{"compound": "MgBe4Se2S3", "space_group": "P3m1, #156", "method": "hybrid DFT (HSE06)", "remark": "or more", "hole mass in HSE06, in the heaviest direction [mₑ]": 50}
{"compound": "CsCuTiSeS2", "space_group": "Cmcm", "method": "r²SCAN+rVV10", "elongation of the equilibrium shape": 1.12, "sphericity of the equilibrium shape": 0.92}
{"compound": "BaAu2O2(001) slab", "space_group": "I4_1/amd, #141", "method": "DFT (r2SCAN)", "surface energy [J/m2]": 0.68}
{"compound": "Cu3Zr2N2S3", "space_group": "R3m, #160", "system": "element: Cu, temperature: 600, vacancies: 0", "method": "PET-MAD corrected by r²SCAN, by classical dynamics", "remark": "an upper limit", "log tracer diffusion coefficient of Cu (or its upper limit) at 600 K in the perfect crystal [log₁₀ of cm²/s]": -7.71}
{"compound": "Ga8SbBr8Cl7", "space_group": "P1, #1", "method": "rev-vdW-DF2", "magnetic moment [μB/atom]": 0.00}
{"compound": "Sr3(BO3)2", "space_group": "R-3c", "method": "DFT (r2SCAN)", "shear modulus [GPa]": 20, "Young's modulus [GPa]": 56}
{"compound": "MoGa31Sn8Sb16Te7I", "space_group": "Cm, #8", "method": "r²SCAN+rVV10", "density [g/cm³]": 5.49, "energy above competing phases [meV/atom]": 93, "cohesive energy [eV/atom]": 3.12, "states at Fermi level [per eV per atom]": 0.01}
{"compound": "Cd2Zn2Ti9N8", "space_group": "P-3m1, #164", "system": "face: (0 1 6)", "method": "DFT (r2SCAN)", "share of the equilibrium shape on {016} [%]": 43}